tetragonal TiZr2Al (I4/mmm, #139) was studied in PBEsol+DMFT, where its highest long-lived on-site d-electron moment in the paramagnetic (PM) phase equals 0.256 μB, its maximum short-time (τ = 0) d-shell moment equals 1.653 μB and its ratio of the quasiparticle effective mass to the band mass equals 1.100.
Within PBEsol+DMFT, gamma-TiAl (P4/mmm) is found to have a highest long-lived on-site d-electron moment in the paramagnetic (PM) phase of 0.308 μB, a maximum short-time (τ = 0) d-shell moment of 1.660 μB and a ratio of the quasiparticle effective mass to the band mass of 1.302.
Within PBEsol+DMFT, inverse Heusler Mn2RuSn is found to have a highest long-lived on-site d-electron moment in the paramagnetic (PM) phase of 3.647 μB and a maximum short-time (τ = 0) d-shell moment of 3.790 μB.
rhombohedral LiAg3TiSe3S (R3m, #160) was studied in PBEsol+DMFT, where its highest long-lived on-site d-electron moment in the paramagnetic (PM) phase equals 0.057 μB and its maximum short-time (τ = 0) d-shell moment equals 1.527 μB.
orthorhombic YNiB2 (Amm2, #38) was studied in PBEsol+DMFT, where its highest long-lived on-site d-electron moment in the paramagnetic (PM) phase equals 0.054 μB, its maximum short-time (τ = 0) d-shell moment equals 1.073 μB and its ratio of the quasiparticle effective mass to the band mass equals 1.095.
orthorhombic Ta5V (Cmmm, #65) (+1.5% biaxial strain in the (010) plane) was studied in PBEsol+DMFT, where its highest long-lived on-site d-electron moment in the paramagnetic (PM) phase equals 0.575 μB, its maximum short-time (τ = 0) d-shell moment equals 1.946 μB and its ratio of the quasiparticle effective mass to the band mass equals 1.144.
Within PBEsol+DMFT, tetragonal VPd2Pt (P4/mmm, #123) (-2.4% biaxial strain in the (100) plane) is found to have a highest long-lived on-site d-electron moment in the paramagnetic (PM) phase of 1.447 μB, a maximum short-time (τ = 0) d-shell moment of 2.279 μB and a ratio of the quasiparticle effective mass to the band mass of 2.241.
Within PBEsol+DMFT, tetragonal MnFe2Al3 (P4/mmm, #123) (at 12 GPa) is found to have a highest long-lived on-site d-electron moment in the paramagnetic (PM) phase of 2.004 μB and a maximum short-time (τ = 0) d-shell moment of 2.583 μB.
wurtzite manganese monoxide (P6_3mc, #186) was studied in PBEsol+DMFT (remark: not the ground state), where its highest long-lived on-site d-electron moment in the paramagnetic (PM) phase equals 4.830 μB and its maximum short-time (τ = 0) d-shell moment equals 4.847 μB.
1T-VSe2 (P-3m1) (+4.5% shear strain between [1-100] and [11-20]) was studied in PBEsol+DMFT, where its highest long-lived on-site d-electron moment in the paramagnetic (PM) phase equals 0.637 μB, its maximum short-time (τ = 0) d-shell moment equals 1.929 μB and its ratio of the quasiparticle effective mass to the band mass equals 1.624.
Within PBEsol+DMFT, VFe3Se4 (P-43m) is found to have a highest long-lived on-site d-electron moment in the paramagnetic (PM) phase of 2.689 μB and a maximum short-time (τ = 0) d-shell moment of 2.843 μB.
Within PBEsol+DMFT, hexagonal MnFe (P-6m2, #187) is found to have a highest long-lived on-site d-electron moment in the paramagnetic (PM) phase of 0.366 μB, a maximum short-time (τ = 0) d-shell moment of 2.069 μB and a ratio of the quasiparticle effective mass to the band mass of 1.504.
Within PBEsol+DMFT, rhombohedral ordered MnS0.4Te0.6 (R3m, #160) (remark: not the ground state) is found to have a highest long-lived on-site d-electron moment in the paramagnetic (PM) phase of 4.523 μB and a maximum short-time (τ = 0) d-shell moment of 4.564 μB.
tetragonal Ti2IrAg (P4/mmm, #123) was studied in PBEsol+DMFT, where its highest long-lived on-site d-electron moment in the paramagnetic (PM) phase equals 0.232 μB, its maximum short-time (τ = 0) d-shell moment equals 1.635 μB and its ratio of the quasiparticle effective mass to the band mass equals 1.231.
hexagonal Cr2CSn (P6_3/mmc, #194) was studied in PBEsol+DMFT, where its highest long-lived on-site d-electron moment in the paramagnetic (PM) phase equals 0.663 μB, its maximum short-time (τ = 0) d-shell moment equals 2.033 μB and its ratio of the quasiparticle effective mass to the band mass equals 1.638.
Within PBEsol+DMFT, CrCu3Te4 (P-43m) is found to have a highest long-lived on-site d-electron moment in the paramagnetic (PM) phase of 1.927 μB, a maximum short-time (τ = 0) d-shell moment of 2.748 μB and a ratio of the quasiparticle effective mass to the band mass of 3.179.